{"compound": "As1 Mn1 O7 V1", "space_group": "#1", "system": "element: Mg", "method": "r2SCAN+U", "mean binding energy of Mg in the voids [eV per atom]": 6.65, "mean voltage on filling with Mg [V]": 3.32, "swelling on filling with Mg [%]": 12.8, "energy above rivals once filled with Mg [meV per atom]": -1, "mean voltage of filling it with Mg [V]": 3.32}
{"compound": "MnAsO4", "space_group": "C2/c", "system": "element: Mg", "method": "r2SCAN+U", "mean binding energy of Mg in the voids [eV per atom]": 4.75, "mean voltage on filling with Mg [V]": 2.37, "swelling on filling with Mg [%]": 12.8, "energy above rivals once filled with Mg [meV per atom]": 61, "mean voltage of filling it with Mg [V]": 2.37}